Simulation summary

Within r²SCAN, an In atom (bonded to 5 O; 3.89 Å from the defect) at an O vacancy holding one H (charge +1; as H on metal; the missing O was bonded to 3 In and 1 Ga; nearest metals Ga at 1.9 Å, In at 2.2 Å, In at 2.4 Å, In at 2.5 Å and Ga at 3.4 Å) in non-crystalline In–Ga–Zn oxide with [In]:[Ga]:[Zn] = 2:1:2 (remark: such values missed their lab check, which had only other elements; a learned potential made the glass) is found to have a ¹¹⁵In C_Q of 268 MHz and an EFG tensor asymmetry of 0.73.